DFT results

When AlAsO4 in No. 2 is calculated with a fit to the RPA's screening (on r²SCAN's bands), the screening wavenumber is 1.42 Å⁻¹. We ran a fit to the RPA's screening (on r²SCAN's bands) on TaNCl2 in No. 12 and found that its screening wavenumber is 1.27 Å⁻¹. We ran a fit to the RPA's screening (on r²SCAN's bands) on delafossite CuAlO2 in No. 166 and found that its screening wavenumber is 1.40 Å⁻¹. When Zn4GeTe5 in I-4 is calculated with a fit to the RPA's screening (on r²SCAN's bands), the screening wavenumber is 1.15 Å⁻¹. We ran a fit to the RPA's screening (on r²SCAN's bands) on Ba4Nb2O9 in No. 176 and found that its screening wavenumber is 1.33 Å⁻¹. When ordered Na0.5Li0.5AlO2 in No. 10 is calculated with a fit to the RPA's screening (on r²SCAN's bands), the screening wavenumber is 1.46 Å⁻¹. When RaHfN2 in Pna21 is calculated with a fit to the RPA's screening (on r²SCAN's bands), the screening wavenumber is 1.31 Å⁻¹. When ordered Mg0.5Zn0.5O in No. 141 is calculated with a fit to the RPA's screening (on r²SCAN's bands), the screening wavenumber is 1.48 Å⁻¹. When Bi2SiO4(SO4) in No. 82 is calculated with a fit to the RPA's screening (on r²SCAN's bands), the screening wavenumber is 1.41 Å⁻¹. When LiAg5Br6 in No. 156 is calculated with a fit to the RPA's screening (on r²SCAN's bands), the screening wavenumber is 1.22 Å⁻¹. We ran a fit to the RPA's screening (on r²SCAN's bands) on RaWS4 in No. 142 and found that its screening wavenumber is 1.18 Å⁻¹. We ran a fit to the RPA's screening (on r²SCAN's bands) on ordered Mg0.75Hg0.25BeTe2 in No. 81 and found that its screening wavenumber is 1.15 Å⁻¹. When Ba3Hf2O7 in No. 139 is calculated with a fit to the RPA's screening (on r²SCAN's bands), the screening wavenumber is 1.40 Å⁻¹. We ran a fit to the RPA's screening (on r²SCAN's bands) on ordered K1.2Li0.8BaMgH6 in No. 1 and found that its screening wavenumber is 1.19 Å⁻¹. When CsTl3F4 in No. 129 is calculated with a fit to the RPA's screening (on r²SCAN's bands), the screening wavenumber is 1.23 Å⁻¹. We ran a fit to the RPA's screening (on r²SCAN's bands) on Cs6Pb5InBr18 in No. 1 and found that its screening wavenumber is 1.11 Å⁻¹. When GeSeS in No. 14 is calculated with a fit to the RPA's screening (on r²SCAN's bands), the screening wavenumber is 1.16 Å⁻¹. When Cs2Cd3S4 in No. 72 is calculated with a fit to the RPA's screening (on r²SCAN's bands), the screening wavenumber is 1.22 Å⁻¹. When monoclinic Ga2S3 in No. 9 is calculated with a fit to the RPA's screening (on r²SCAN's bands), the screening wavenumber is 1.25 Å⁻¹. We ran a fit to the RPA's screening (on r²SCAN's bands) on alpha-V2O5 in Pmmn and found that its screening wavenumber is 1.32 Å⁻¹. When HgAl2SiO6 in C2 is calculated with a fit to the RPA's screening (on r²SCAN's bands), the screening wavenumber is 1.42 Å⁻¹. When Na2HfGeO5 in P212121 is calculated with a fit to the RPA's screening (on r²SCAN's bands), the screening wavenumber is 1.34 Å⁻¹.